First-principles data

| formula | symmetry | system | theory | lattice constant a [Å] | lattice constant c [Å] | density [g/cm³] | mean distance to the nearest neighbour [Å] | shortest distance from C to its first shell of neighbours [Å] | longest distance from C to its first shell of neighbours [Å] | experiment |
|---|---|---|---|---|---|---|---|---|---|---|
| graphite (C) | P63/mmc | +2% (0001) biaxial strain | rev-vdW-DF2 | 2.518 | 6.649 | 2.186 | 1.454 | 1.454 | 1.454 | unstrained C (graphite, P63/mmc): a = 2.456, c = 6.706 Å; unstrained C (hex, P63/mmc): density = 2.26 g/cm³ |